Calculated properties

LAK on r2SCAN geometries gives an O atom (bonded to 3 Ga; to 4 Ga without the defect; 3.97 Å from the defect) at an O vacancy holding two H (charge +2; as one H on metal and a hydroxyl; the missing O was bonded to 2 Ga and 1 Zn; nearest metals Ga at 1.7 Å, Zn at 2.0 Å, Ga at 2.5 Å, Zn at 2.9 Å and Ga at 3.1 Å) in amorphous oxide of Ga and Zn in the atomic ratio 2:1 (remark: such values missed their lab check; a learned potential made the glass; includes a lasting rearrangement of the glass) a quadrupole coupling C_Q of ¹⁷O of 5.22 MHz.

PBE0-D3(BJ)//ωB97X-D3(BJ) predicts that the gas-phase dissociation BMe3(thf) → BMe3 + THF (thf: tetrahydrofuran) (remark: not checked against measurements) has a bond dissociation energy at 0 K of 0.25 eV.

LAK on r2SCAN geometries predicts that an O atom (bonded to 4 In at 2.07 to 2.25 Å) in amorphous oxide of In and Ga in the atomic ratio 1:1 (quenched sample no. 8, free of defects) (remark: such values missed their lab check; a learned potential made the glass; the sign means little, as η is near 1) has a quadrupole coupling C_Q of ¹⁷O of 2.39 MHz.

r2SCAN+rVV10 predicts that the band of the rock of NH2 bonded to Si (the lower in wavenumber of 2 such; one mode per cell) at the reacting site after the step N-MoF5* + N2H4 → N-MoF4(NHNH2)* + HF (earlier: MoF6 binds at N-H and loses F as HF; one surface proton had also moved) on (0001) face of beta-Si3N4 carrying 6.0 NH2 sites and 6.0 NH sites per nm² (cell area 1.5 nm²) (remark: the product may have lower forms) has a share of the named motion in the band of 78 %.

r2SCAN+rVV10 gives Hf0.5Zr0.5O2 in the tetragonal P42/nmc phase with 12.5% titanium substitution on the cation sublattice (in-plane lattice fixed to the polar phase's (001) plane at -2% biaxial strain, most stable orientation of this phase, one Hf14Zr14Ti4O64 special quasirandom structure) (remark: not checked against measurements; the tetragonal cell is distorted, and is tetragonal only on average) a shortest edge of the pseudocubic cell of 4.896 Å, a middle edge of the pseudocubic cell of 5.131 Å and a longest edge of the pseudocubic cell of 5.275 Å.

collision-limit rate theory on r2SCAN-D4//ωB97X-D3(BJ) predicts that the gas-phase reaction ScClF2 + HF → ScF3 + HCl (remark: the same calculation in ωB97M-V missed its lab check on rates; no saddle was found, and the real rate may be far lower) has a log10 of an upper bound on the rate constant in cm³ molecule⁻¹ s⁻¹ (100 °C, high-pressure limit) of -9.3, a log10 of an upper bound on the rate constant in cm³ molecule⁻¹ s⁻¹ (200 °C, high-pressure limit) of -9.2, a log10 of an upper bound on the rate constant in cm³ molecule⁻¹ s⁻¹ (300 °C, high-pressure limit) of -9.2 and a log10 of an upper bound on the rate constant in cm³ molecule⁻¹ s⁻¹ (400 °C, high-pressure limit) of -9.2.

r2SCAN+rVV10 predicts that the ligand transfer F* + SiCl2(CH3)2 → Cl* + SiFCl(CH3)2, which hands Cl to a top Al atom (originally bonded to 5 F) on (11-20) face of alpha-AlF3 (1.39 nm² surface cell) (remark: not checked against measurements) has an adsorption energy before reaction (negative if bound) of -1.18 eV, a reaction energy (from the separated reactants to the separated products) of -0.20 eV, a reaction energy (from the separated reactants to the adsorbed products, before desorption) of -1.13 eV and a desorption energy of the gaseous product of 0.93 eV.

HSE06 on r2SCAN geometries predicts that GaAlAs2:Be (P-4m2, [Be] = 6.8×10²⁰ cm⁻³, 6.25% of Al sites) (ordered alloy, periodic dopants in charge state q = 0, undoped lattice parameters from r2SCAN, w/o SOC) (remark: this method missed its lab check) has a rise of the absorption edge of 0.212 eV, an optical effective mass of the holes of 0.468 m_e and a unscreened plasma energy of 1.42 eV.

LAK on r2SCAN geometries predicts that an O atom (bonded to 3 In; 3.27 Å from the defect) at an O vacancy with one H 3.3 Å away (charge -1; as H on metal; the missing O was bonded to 3 In and 1 Zn; the metals nearest to the vacant site are In at 1.7 Å, In at 2.1 Å, In at 2.5 Å, In at 2.7 Å and Zn at 3.7 Å) in In-Ga-Zn oxide (amorphous, 3:1:2 metal atomic ratio) (remark: such values missed their lab check; a learned potential made the glass; it may ionize in a larger cell; metals trap two of the electrons, and in HSE06 such forms are almost never as stable as charge +1) has a quadrupole coupling C_Q of ¹⁷O of 3.92 MHz.

LAK on r2SCAN geometries predicts that an O atom (bonded to 1 Ga and 2 Zn; to 1 Ga and 3 Zn without the defect; 2.87 Å from the defect) at an O vacancy (charge 0; the missing O was bonded to 1 Ga and 2 Zn; nearest metals Zn at 1.6 Å, Zn at 1.6 Å, Ga at 1.6 Å, Zn at 3.2 Å and Zn at 3.4 Å) in amorphous oxide of Ga and Zn in the atomic ratio 1:5 (remark: such values missed their lab check; a learned potential made the glass; the sign means little, as η is near 1) has a quadrupole coupling C_Q of ¹⁷O of 4.33 MHz.

a mean-field microkinetic model on r2SCAN+rVV10//rev-vdW-DF2 (worse than guessing on published processes) predicts that Ru(C6H6)(CHD)-based thermal ALD of Ru on a Ru(10-11) substrate with H2O as the counter-reactant (doses: 10 Pa for 2 s then 100 Pa for 10 s, with 5 s purges, chd: 1,3-cyclohexadiene) (remark: this model missed its lab check; the model has no sink for the precursor's carbon, so any that stays limits growth; unlimited, CVD-like growth from an endless supply of gas, with solid C favoured; not yet steady) has a net Ru growth per cycle (100 °C) of 0.23 atoms/nm².

hybrid DFT (HSE06) predicts that a Fe-on-Hf substitution (Fe_Hf) in hafnon (HfSiO4) (charge -1, spin 5/2, about D2d symmetry, nucleus: Hf with 8 O at 2.06 to 2.28 Å, 3.56 Å from the atom with the most spin, mean of 4 alike) (remark: hardly checked against measurements for such a metal; the isotropic part lacks core polarization) has an isotropic ¹⁷⁷Hf hyperfine coupling a of -0.74 MHz and an axial ¹⁷⁷Hf hyperfine coupling b (A∥ = a + 2b) of 0.09 MHz.

rev-vdW-DF2 gives an ordered monolayer of the alkyne C8H6 (R-C≡CH → RCC* + ½ H2, R = phenyl) on pristine Al(111) (molecular coverage 4.84 nm⁻², 2 per periodic cell) a mean number of bonds to the surface of 2 per molecule and a mean bond length from the molecule's C to the surface's Al of 2.10 Å.

DFT (r2SCAN) predicts that Ni diffusing by the vacancy mechanism in NbSi2 (P6222, #180) (substitutional on the Nb site, paired with a Nb vacancy, chemical potentials limited by the elemental phases or spontaneous vacancy formation, competing compounds neglected) (remark: this method missed its lab check; an upper bound; diffusion in real samples may be far faster) has an activation energy of diffusion with equilibrium vacancies (Nb-rich) of 8.30 eV and an activation energy of diffusion with equilibrium vacancies (Si-rich) of 6.69 eV.

transition-state theory on RPBE predicts that Ga/TiN(111) (single adatom, 1 ML NH adsorbed at next-layer N sites) (remark: the same calculation in r2SCAN+rVV10 missed its lab check on barriers; an idealized termination; the prefactor is assumed, and may be tenfold off) has a rate per path of hopping in the easiest direction (25 °C) of 2.6e+07 s⁻¹, a rate per path of hopping in the easiest direction (100 °C) of 3.9e+08 s⁻¹, a rate per path of hopping in the easiest direction (250 °C) of 9.4e+09 s⁻¹ and a rate per path of hopping in the easiest direction (400 °C) of 5.8e+10 s⁻¹.

r2SCAN+rVV10 with HSE06 band edges predicts that a H-on-S substitution (H_S) in Ge4Se3S (P-1, #2) (alloy with an ordered atomic arrangement) (remark: a further charge may be stable; this method missed its lab check) has a highest stable charge of 1 e and a lowest stable charge of -1 e.

DD-PBE0 on HSE06 geometries gives the Si–Si complex (Si_C–Si_C) in 4H-SiC (P63mc, #186) (4H polytype, charge +1, spin 1/2, on the hexagonal site of C and the hexagonal site of C, about Cs symmetry, nucleus: Si with 4 C at 1.86 to 1.89 Å, 3.75 Å from the atom with the most spin, mean of 2 alike) (remark: the isotropic part lacks core polarization) an isotropic ²⁹Si hyperfine coupling a of -2.88 MHz and an axial ²⁹Si hyperfine coupling b (A∥ = a + 2b) of -0.73 MHz.

DFT (r2SCAN) gives Ru diffusing by the vacancy mechanism in OsAl (Pm-3m, #221) (Al-site substitutional–vacancy pair, vacancy also on the Al site) (remark: not checked against measurements; in the lowest pair an atom of Os has filled the Al vacancy and left its own site empty) a solute-vacancy binding energy (positive if they attract) of 0.56 eV.

DFT (r2SCAN) gives Bi on Ge's site next to C on Ge's site in diamond-cubic Ge (Fd-3m) (in its lowest form at each charge) a relaxation volume (charge -1, Fermi level at the valence band top) of -2.2 Å³, a relaxation volume (charge -1, Fermi level at the conduction band bottom) of -9.6 Å³, a slope of the formation energy with tensile biaxial strain in the (001) plane (charge -1, Fermi level at the valence band top) of 13 meV/%, a slope of the formation energy with tensile strain under uniaxial stress along [110] (charge -1, Fermi level at the valence band top, minimum over orientations) of -41 meV/% and a slope of the formation energy with tensile strain under uniaxial stress along [110] (charge -1, Fermi level at the valence band top, maximum over orientations) of 53 meV/%.

LAK on r2SCAN geometries gives an O atom (bonded to 3 Ga; 2.56 Å from the defect) at an O vacancy holding one H (charge +1; as H on metal; the missing O was bonded to 1 In, 1 Ga and 1 Zn; nearest metals Ga at 2.1 Å, Zn at 2.1 Å, In at 2.7 Å, Ga at 2.7 Å and Zn at 3.1 Å) in In-Ga-Zn oxide (amorphous, 1:4:1 metal atomic ratio) (remark: such values missed their lab check; a learned potential made the glass) a quadrupole coupling C_Q of ¹⁷O of 3.93 MHz.

binary-encounter-Bethe (BEB) theory on G0W0 levels//ωB97X-D3(BJ) gives gaseous C2F3Cl (name: chlorotrifluoroethylene) (remark: this method missed its lab check) a peak total electron-impact ionization cross section of 9.69 Å².

DFT (LDA) predicts that anatase TiO2 co-doped with 2 Y and 1 Mo on Ti sites per 16 formula units (lowest in energy of the arrangements tried, cell shape and volume relaxed, space group P1, parent anatase cell axes with a ≤ b) (remark: the same calculation in PBEsol on the r2SCAN+rVV10 structure missed its lab check) has an optical permittivity along a of 6.33, an optical permittivity along b of 6.27 and an optical permittivity along c of 5.78.

DFT-PBEsol gives N diffusion along the Σ11 (113)[1-10] symmetric tilt grain boundary in bcc Mo (remark: the same calculation in r2SCAN missed its lab check) a migration barrier of the interstitial N (along [1-10]) of 1.30 eV and a migration barrier of the interstitial N (along [33-2]) of 3.32 eV.

RPBE//r2SCAN+rVV10 gives the reaction CuBr* → Cu vacancy + CuBr(g) at a top Cu atom (originally bonded to 3 Cl) on CuCl(110) (1.60 nm² cell) (remark: not checked against measurements; the whole slab distorted, so it may not be the real surface) a desorption energy of the etch product of 1.59 eV.